Simulation summary

When a (100)-oriented surface of Fr₂HgF₂Cl₂ in I4/mmm, tetragonal (slab thickness = 5.0 Å) is calculated with HSE06, the calculated band gap is 4.5 eV.

We ran PBEsol on the (110) surface of CoAg3Zn4 in P4/mmm (6.0 Å film) and found that its spin polarisation near the Fermi level is -39.09 % and its largest spin moment on one atom is 1.167 μB.

We ran r2SCAN+rVV10 on a (101)-oriented surface of Cd₂GeSe₄ in I4̄2m, tetragonal (slab thickness = 21.0 Å) (remark: doubtful: it includes the strain energy of another functional's geometry) and found that its surface energy is 0.4 J/m2.

We ran r2SCAN on Nb₆Mn₇ in R3̄m, rhombohedral and found that its lowest optical phonon at the zone centre (negative if imaginary) is 70.62 cm⁻¹.

We ran r2SCAN on AgAuCuSn in P21/m and found that its lattice constant a is 5.676 Å, its lattice constant b is 4.472 Å, its lattice constant c is 6.077 Å, its density is 11.45 g/cm³, its mean distance to the nearest neighbour is 2.733 Å and its β of the conventional cell is 113.6 °.

We ran r2SCAN on AgGaSeSO₈ in Cm, monoclinic (remark: doubtful: two programs disagree under PBEsol) and found that its β of the conventional cell is 91.97 °.

When a (100)-oriented surface of V₆Mo in C2/m, monoclinic (slab thickness = 8.9 Å) is calculated with HSE06, the density of states within about 0.2 eV of the Fermi level is 0.817 states/eV per atom.

We ran r2SCAN on a (100)-oriented surface of BaPt₂GeBi in P2₁/m, monoclinic (slab thickness = 4.8 Å) (remark: doubtful) and found that its density of states within about 0.2 eV of the Fermi level is 0.803 states/eV per atom.

When a (110)-cut slab of RbScO₂ (roughly 10 angstroms thick, using the ordered phase's crystallographic axes, outermost rubidium atoms replaced by cesium) is calculated with SCAN+rVV10, the ionization energy is 4.2 eV.

We ran SG4 on YSc₂Al₆ in P6/mmm, hexagonal (remark: doubtful: it includes the strain energy of another functional's geometry) and found that its energy of formation is -0.5 eV/atom.

We ran r2SCAN on C on the N site (site 3 of 3) in Ga₄N₃P in Pm, monoclinic (substitution level 1/12) and found that its substitution energy is 2.0 eV.

We ran r2SCAN on W on the Nb site in Sr₃Nb₄O₁₂ in Im3̄, cubic (substitution level 1/8) and found that its density of states within about 0.4 eV of the Fermi level is 0.201 states/eV per atom.

We ran HSE06 on the neutral Sn vacancy in V₆AlSn in Pm3̄, cubic (calculated in a cell of 32 atoms) and found that its density of states within about 0.4 eV of the Fermi level is 1.038 states/eV per atom.

When Au on the Ag site in BaAg₂F₈ in I422, tetragonal (substitution level 1/6) is calculated with HSE06, the calculated widest gap near the Fermi level is 3.501 eV and the calculated gap between filled and empty levels is 3.501 eV.

We ran PBEsol on ordered Sc₀.₂₅Al₀.₇₅N in P4̄3m, cubic and found that its elastic Debye temperature is 725.5 K.

When a (111)-oriented surface of Fr₂WBr₆ in Fm3̄m, cubic (slab thickness = 12.3 Å) is calculated with BEEF-vdW, the surface energy is 0.1 J/m2.

We ran HISS on a (112̄0)-oriented surface of SrIn₅ in P6/mmm, hexagonal (slab thickness = 10.3 Å) and found that its calculated band gap is 0.0 eV.

When Ba substituting for Fr in Fr2LiAlF6 in P-3m1 (1 in 6) is calculated with r2SCAN, the lattice constant a is 6.405 Å and the lattice constant c is 5.101 Å.

We ran HISS on a (0001) film of MgAg3 (about 7 Å thick, with Cd for the outermost Ag) (remark: doubtful) and found that its work function is 4.2 eV.

When Sr4CaCdP2Bi2 in P4/mmm is calculated with PBEsol, the elastic constant C44 is 13.88 GPa, the highest zone-centre vibration of the computed cell is 382.8 cm⁻¹, the Poisson's ratio (Hill average) is 0.247, the longitudinal speed of sound in a polycrystal is 3.693 km/s, the transverse speed of sound in a polycrystal is 2.140 km/s and the elastic Debye temperature is 219.5 K.

We ran LDA on a (110)-cut slab of gallium(III) nitride (~8 Å thick) (remark: doubtful) and found that its work function is 4.9 eV.

When Al on the Sn site (3-fold site) in Sn₂Ge₂STe₃ in R3m, rhombohedral (substitution level 1/8) is calculated with r2SCAN, the substitution energy is -0.1 eV.

When Bi on the Sb site in manganese(II) antimonate in P3̄1m, trigonal (16.7% Bi substitution) is calculated with r2SCAN+rVV10, the net spin moment of the cell is 15 μB and the largest spin moment on one atom is 4.422 μB.

We ran r2SCAN on a (110)-oriented surface of MgPtIn in F4̄3m, cubic (slab thickness = 8.9 Å) and found that its density of states within about 0.2 eV of the Fermi level is 0.409 states/eV per atom.